DFT results

r²SCAN run on orthorhombic LiFeSiO4(010) [C2221] finished: γ_surf = 1.09 J m⁻²